First-principles data

Crystal, Symmetry, System, Functional, Remark, Result
AlN, No. 186, "N PKA, wurtzite, PKA bonded to 4 Al, 192-atom supercell at 0 K, recoil direction [-1 0.57 0.43 0.55], 33° from the direction to a bonded neighbor, impact parameter 1.0 Å with the Al atom 1.6 Å ahead, single trajectory at a PKA energy of 20.6 eV", r²SCAN molecular dynamics, -, primary knock-on atom (PKA) kinetic energy E_k at a simulation time of 292.05 fs 0.04 eV
HfO2, -, "recoiling O atom, monoclinic baddeleyite structure, axes a < b < c, β = 99°, bonded to 4 Hf, 192-atom cell at 0 K, kicked about 3° off the line of one of its bonds, towards that neighbour, 3° from pointing at a bonded neighbour, 53° from the c axis, on a line that passes 0.1 Å from the Hf atom 2.1 Å ahead, one trajectory after a recoil of 35.7 eV", r²SCAN molecular dynamics, the pseudopotentials are a few % off in the closest collision, primary knock-on atom (PKA) kinetic energy E_k at a simulation time of 2.71 fs 30.72 eV; primary knock-on atom (PKA) kinetic energy E_k at a simulation time of 3.81 fs 22.47 eV; primary knock-on atom (PKA) kinetic energy E_k at a simulation time of 5.58 fs 2.66 eV; primary knock-on atom (PKA) kinetic energy E_k at a simulation time of 8.49 fs 16.21 eV; primary knock-on atom (PKA) kinetic energy E_k at a simulation time of 12.57 fs 25.32 eV; primary knock-on atom (PKA) kinetic energy E_k at a simulation time of 18.44 fs 19.62 eV
MgO, Fm-3m, "recoiling Mg atom, bonded to 6 O, 184-atom cell at 0 K, kicked along [-0.03 0.87 1], 41° from pointing at a bonded neighbour, on a line that passes 0.2 Å from the Mg atom 3.0 Å ahead, one trajectory after a recoil of 39.1 eV", r²SCAN molecular dynamics, -, primary knock-on atom (PKA) kinetic energy E_k at a simulation time of 34.77 fs 0.13 eV; primary knock-on atom (PKA) kinetic energy E_k at a simulation time of 52.1 fs 0.21 eV; primary knock-on atom (PKA) kinetic energy E_k at a simulation time of 77.99 fs 0.15 eV; primary knock-on atom (PKA) kinetic energy E_k at a simulation time of 114.6 fs 0.47 eV; primary knock-on atom (PKA) kinetic energy E_k at a simulation time of 173.94 fs 0.14 eV; primary knock-on atom (PKA) kinetic energy E_k at a simulation time of 256.44 fs 0.01 eV
Al2O3, -, "recoiling O atom, corundum structure, bonded to 4 Al, 190-atom cell at 0 K, kicked about 3° off the line of one of its bonds, towards that neighbour, 3° from pointing at a bonded neighbour, 120° from the c axis, on a line that passes 0.1 Å from the Al atom 1.9 Å ahead, one trajectory after a recoil of 42.8 eV", r²SCAN molecular dynamics, -, primary knock-on atom (PKA) kinetic energy E_k at a simulation time of 2.48 fs 35.62 eV; primary knock-on atom (PKA) kinetic energy E_k at a simulation time of 4 fs 16.18 eV; primary knock-on atom (PKA) kinetic energy E_k at a simulation time of 5.79 fs 0.23 eV; primary knock-on atom (PKA) kinetic energy E_k at a simulation time of 8.87 fs 4.87 eV; primary knock-on atom (PKA) kinetic energy E_k at a simulation time of 12.83 fs 7.01 eV; primary knock-on atom (PKA) kinetic energy E_k at a simulation time of 18.31 fs 8.19 eV
Si, No. 227, "Si PKA, 4-fold coordinated by Si, 144 atoms in the cell, 0 K, knock-on direction ≈3° from [210] and 38° from an outward bond vector, Si atom 3.6 Å ahead and 1.4 Å off that line, one run with recoil energy 17.2 eV", r²SCAN molecular dynamics, -, primary knock-on atom (PKA) kinetic energy E_k at a simulation time of 4.18 fs 15.77 eV; primary knock-on atom (PKA) kinetic energy E_k at a simulation time of 5.26 fs 14.97 eV; primary knock-on atom (PKA) kinetic energy E_k at a simulation time of 7.51 fs 12.97 eV; primary knock-on atom (PKA) kinetic energy E_k at a simulation time of 11.25 fs 10.05 eV; primary knock-on atom (PKA) kinetic energy E_k at a simulation time of 16.88 fs 8.57 eV; primary knock-on atom (PKA) kinetic energy E_k at a simulation time of 24.44 fs 7.13 eV
Ge, No. 227, "Ge PKA, struck atom bonded to 4 Ge, 27.1 eV transferred, single event, 144 atoms per cell, 0 K, initial momentum along [0.69 1 -0.38], 54° off the direction to a bonded atom, Ge lying 4.5 Å downrange at a lateral offset of 1.3 Å", r²SCAN molecular dynamics, -, primary knock-on atom (PKA) kinetic energy E_k at a simulation time of 59.95 fs 10.58 eV; primary knock-on atom (PKA) kinetic energy E_k at a simulation time of 88.25 fs 7.53 eV; primary knock-on atom (PKA) kinetic energy E_k at a simulation time of 133.49 fs 0.08 eV; primary knock-on atom (PKA) kinetic energy E_k at a simulation time of 200.87 fs 0.10 eV; primary knock-on atom (PKA) kinetic energy E_k at a simulation time of 299.93 fs 0.17 eV; primary knock-on atom (PKA) kinetic energy E_k at a simulation time of 443.25 fs 0.85 eV
SiC, No. 186, "C PKA, 4H polytype, PKA on one of the inequivalent sites with 4 Si nearest neighbors, 192-atom supercell at 0 K, recoil toward a bonded neighbor about 3° off that bond axis, 3° from the closest bond direction, 68° from the c axis, impact parameter 0.1 Å with the Si atom 1.9 Å ahead, single trajectory at a PKA energy of 42.8 eV", r²SCAN molecular dynamics, -, primary knock-on atom (PKA) kinetic energy E_k at a simulation time of 272.76 fs 0.14 eV
ordered Si0.5Ge0.5, No. 216, "Ge PKA, PKA coordinated by 4 Si, 144-atom supercell, 0 K, recoil about 3° off [110] and 33° from the direction to a bonded neighbor, impact parameter 0.2 Å with the Ge atom 3.9 Å ahead, single trajectory, PKA energy 27.1 eV", r²SCAN molecular dynamics, -, primary knock-on atom (PKA) kinetic energy E_k at a simulation time of 58.26 fs 3.20 eV; primary knock-on atom (PKA) kinetic energy E_k at a simulation time of 88.98 fs 1.53 eV; primary knock-on atom (PKA) kinetic energy E_k at a simulation time of 132.22 fs 0.64 eV